First-principles data

Q: What does PBE give for a neutral S-on-W antisite in a sheet of WS2 (36-atom cell)?
A: The computed maximum gap around the Fermi energy is 0.498 eV and the computed gap between the highest occupied and lowest unoccupied levels is 0.498 eV.

Q: What does SevenNet-0 (machine-learned potential) give for Y2OTe2 in P-6m2?
A: The E_f is -2.0 eV/atom.

Q: What does PBE give for chalcopyrite GaAgS2(110) in I-42d (10.2 Å film)?
A: The surface energy γ is 0.3 J/m².

Q: What does LDA give for a sheet of Bi3SbSe3Te3 in Cm (2 layers)?
A: The direction-averaged hole mass m_h (harmonic mean) is 0.341 m_e.

Q: What does MACE-MPA-0 (machine-learned potential) give for orthorhombic ordered Ni2Ge0.5Si0.5 in Pmn21?
A: The E_f is -0.4 eV/atom.

Task: estimate the LDA result for a 2D form of orthorhombic SnPbO2 in Imma (1 layer).
Answer: computed E_gap 2.5 eV

Task: estimate the PBE+D3(BJ) result for a 2D form of trigonal ordered InSe0.5S0.5 in P3m1 (3 layers).
Answer: cleaving energy 0.3 J/m²

Task: estimate the PBE result for monoclinic NbTa2Te6 in Cm.
Answer: density of electronic states g(E) within roughly 0.2 eV on either side of the Fermi level 0.391 states/eV per atom

Task: estimate the PBE result for monoclinic AlGaInP3(010) in Cm (6.0 Å film).
Answer: surface energy γ 0.8 J/m²

Task: estimate the WC result for a sheet of ZrSnS2TeSe (remark: doubtful: it includes the strain energy of another functional's geometry).
Answer: mixing enthalpy ΔH_mix with respect to ZrSnS2Se2 and ZrSnS2Te2 in the same 2D structure 0.617 meV per atom

Task: estimate the PBEsol result for Ag substituting for Cd (site 1 of 3) in BeCd3Zn2S6 in P3m1 (1 in 9).
Answer: substitutional energy 1.6 eV

Q: What does PBE give for a Pt substitutional on Pd (11-fold site) in tetragonal CdPd5Se in P4/mmm (10% Pt)?
A: The density of electronic states g(E) within roughly 0.4 eV on either side of the Fermi level is 0.380 states/eV per atom.

Q: What does PBE give for matlockite-type BaFCl(100) (6.6 Å film)?
A: The average nearest-neighbor distance is 2.749 Å and the geometric slab thickness excluding atomic radii is 4.812 Å.

Q: What does MACE-MPA-0 (machine-learned potential) give for rhombohedral InAl3Sb3N in R3m?
A: The Hill-averaged shear modulus G_H is 16.92 GPa, the VRH-averaged elastic modulus E is 46.62 GPa, the highest zone-center phonon frequency of the computed cell is 493.6 cm^-1, the excess enthalpy over a mechanical mixture of P-43m In4Sb3N and P-43m Al4Sb3N is -2.075 meV per atom, the Hill-averaged Poisson ratio is 0.378 and the speed of sound (longitudinal, polycrystalline) is 4.225 km s⁻¹.

Task: estimate the HSE06 result for a neutral S antisite on the Mo site in a sheet of MoS2 (under -2.4% of biaxial strain in its plane, 36-atom cell).
Answer: electron affinity (EA) 5.0 eV

Q: What does rev-vdW-DF2 give for trigonal ordered TiSe1.5Te0.5 in P3m1?
A: The lattice constant a is 3.538 Å and the cell length c is 12.86 Å.

Q: What does PBEsol give for hexagonal Al2La2I in P63/mmc?
A: The density of electronic states g(E) within roughly 0.4 eV on either side of the Fermi level is 0.486 states/eV per atom.

Q: What does HSE06@PBE give for rutile-type SiO2(110) (5.9 Å film)?
A: The ionization energy is 9.5 eV.
Measurements on SiO2 (amorphous) find an ionisation energy of 9.4 eV.

Q: What does r2SCAN give for a 2D form of hexagonal NbSe2 in P63/mmc (5 layers)?
A: The density of electronic states g(E) within roughly 0.2 eV on either side of the Fermi level is 0.841 states/eV per atom.

Task: estimate the r2SCAN result for monoclinic ordered Ge0.75Sn0.25(110) in C2/m (8.0 Å film, hydrogen-capped).
Answer: ionization energy 4.9 eV

Task: estimate the MS2 result for a 2D form of rhombohedral GeBiSbTe4 in R3m (2 layers) (remark: doubtful).
Answer: ionization energy 4.8 eV

Q: What does PBEsol give for a Pb substitutional on Cu in rhombohedral CuK5Sb2 in R-3m (under +1.2% of biaxial strain in the (0001) plane (on the ordered crystal's own axes), 14.3% Pb)?
A: The M_tot per cell is 1 Bohr magnetons and the largest local spin magnetic moment μ_spin is 0.139 Bohr magnetons.

Q: What does r2SCAN give for the (100) surface of Ga4AlP5 in Imm2 (3.9 Å film)?
A: The ionization energy is 5.9 eV.

Q: What does PBE give for neutral interstitial H in fcc Cu (27-atom cell, from the pure elements)?
A: The E_f is 0.5 eV.